First-principles data

According to r²SCAN, substitutional Mn on the Cu site in hexagonal TiCu$_{2}$Al (P6$_{3}$/mmc) (1 in 16) (remark: doubtful: the average over energy may be far from the value at the Fermi level itself, and can even change the other way) has a density of electronic states g(E) within roughly 0.4 eV on either side of the Fermi level of 0.471 states/eV per atom. At the HSE level, orthorhombic MnFe$_{2}$Co (Pmm2) shows a magnetic moment of 2.8 μ_B/atom. According to r²SCAN, substitutional Ga on the Al site (6-fold site) in monoclinic Ca$_{3}$Mg$_{2}$Al$_{7}$ (C2/m) (1 in 21) has a density of electronic states g(E) within roughly 0.4 eV on either side of the Fermi level of 0.391 states/eV per atom. At the HSE06+D3(BJ) level, monoclinic Mg$_{3}$Sn$_{2}$ZnO$_{6}$ (Pm) shows a calculated widest band gap in the vicinity of the Fermi level of 2.887 eV and a calculated gap between the highest occupied and lowest unoccupied levels of 2.887 eV. At the r2SCAN+rVV10+SOC level, V substituting for Mo in W2TiMoS8 (P3m1) (1 in 4) shows a substitutional energy of 0.0 eV. At the GAM level, substitutional Si on the As site (site 2 of 2) in trigonal InGa$_{2}$P$_{2}$As (P3m1) (1 in 6) shows a calculated widest band gap in the vicinity of the Fermi level of 0.543 eV and a calculated gap between the highest occupied and lowest unoccupied levels of 0.000 eV. According to SCAN+rVV10, a neutral Ba vacancy in BaSr2S3 (P-3m1) (24-atom cell, from the pure elements) (remark: doubtful: it includes the strain energy of another functional's geometry) has a defect formation enthalpy ΔH$_{f}$ of 8.1 eV. At the PET-OMat-S (machine-learned potential) level, substitutional Nb on the Ti site in orthorhombic Hf$_{2}$TiGeO$_{8}$ (Pmmm) (1 in 4) shows a substitutional energy of 1.1 eV. When NaNiO6I (P312) is measured, a = 4.962, c = 5.148 Å (trigonal, powder diffraction). At the r²SCAN level, trigonal NaNiO$_{6}$I (P312) shows a unit cell dimension a of 4.935 Å and a unit-cell edge length c of 5.189 Å. At the HSE level, the (001) facet of monoclinic V$_{4}$Rh (C2/m) (13.1 Å film) (remark: doubtful: it includes the strain energy of another functional's geometry) shows a surface energy γ of 3.0 J m-2. According to HSE, the (311) facet of L12 Fe$_{3}$Ga (5.4 Å film) has a magnetic moment of 2.1 μ_B/atom. According to r²SCAN, Hg substituting for Cu in Cu2CdGeTe4 (I-42m) (1 in 8) has a unit cell dimension a of 6.241 Å, a unit-cell edge length c of 12.13 Å, a mean dopant-site bond length (CN = 4) of 2.821 Å and a per-atom volume change ΔV/V$_{0}$ of 3.015 %.